First-principles data

With HSE, we obtain for orthorhombic ordered Mg0.75Zn0.25O (Cmmm) (+3.6% biaxial strain parallel to (001)) a theoretical smallest direct gap of 4.779 eV.